HSE06-D3(BJ)//r2SCAN+rVV10 gives the reaction Zr* + CH3SH(g) → Zr(SCH3)* + H* (on O) at a top Zr atom (originally bonded to 6 O) on clean m-ZrO₂(1̄11) (simulation cell with a 1.33 nm² cross-section parallel to the surface) (remark: not checked against measurements) a reaction energy of the ligand's uptake of -1.95 eV.
r2SCAN meta-GGA predicts that Ta on Hf's site next to interstitial H in monoclinic HfO2 (space group P21/c) (net spin 1 μB at charge +1 and 0 μB at charge 0, in a metastable form at charge +1) (remark: one charge is never the lowest (negative U)) has a configuration coordinate displacement ΔQ for the +1/0 transition of 4.90 amu^½ Å and a ΔR_max between charge states +1 and 0 of 0.96 Å.